Formula	Space group	System	Theory	Remark	Result
MgPb3SnSe5	R3m	-	DFT (r2SCAN)	-	heat of formation -0.75 eV atom⁻¹
CaMgSbH	P4/nmm, no. 129	-	TPSSh	-	calculated energy gap 0.77 eV
TiVCo<sub>2</sub>As<sub>2</sub>	P-4m2, no. 115	-	DFT (r2SCAN)	-	heat of formation -0.62 eV atom⁻¹
InAl<sub>2</sub>N<sub>3</sub>	P-3m1, no. 164	at 3 GPa	TASK	-	calculated energy gap 3.98 eV
ordered ZnS<sub>0.5</sub>Te<sub>0.5</sub>	P3m1, no. 156	+3% uniaxial strain along [11-20]	hybrid DFT (HSE06)	-	mean lateral strain ε<sub>lat</sub> -0.829 %
In<sub>2</sub>Bi<sub>2</sub>Se<sub>5</sub>	P-3m1, no. 164	-3% biaxial strain in the (0001) plane	DFT-LDA	-	calculated energy gap 0.00 eV
Li<sub>3</sub>LaSb<sub>2</sub>	P-3m1, no. 164	on the lattice of Li3LaBi2	DFT (r2SCAN)	-	softest optical mode frequency at q = 0 (negative if unstable) 81.05 cm-1
Cs2SnCl3I	I4mm	-	HISS+SOC	-	calculated minimum direct band gap 2.158 eV
Sc<sub>3</sub>RhZn<sub>2</sub>	P4/mmm, no. 123	on the lattice of Y3RhZn2	PBEsol+U	-	electronic density of states near the Fermi level (within about 0.2 eV) 0.835 states/eV per atom
Rb4PI	R-3m	-	DFT (r2SCAN)	without LO-TO splitting	highest Γ-point phonon frequency 194 cm-1
SrAg<sub>2</sub>Te<sub>2</sub>	P-3m1, no. 164	-	DFT-LDA	doubtful: it includes the strain energy of another functional's geometry	heat of formation -0.66 eV atom⁻¹
Hf<sub>2</sub>ZrRh	P4/mmm, no. 123	+1.6% uniaxial strain along [110]	HSEsol+SOC	-	mean atomic volume 19.4 Å³ per atom